Calculated properties

PET-OMAD-S (machine-learned potential) predicts that Zn₄Te₃S in P-43m, no. 215 ((001)-plane biaxial strain: -2.4%, cell clamped out of plane) has a strain energy per atom of 11.54 meV/atom and a half-trace of the in-plane stress tensor (compression negative) of -3.179 GPa.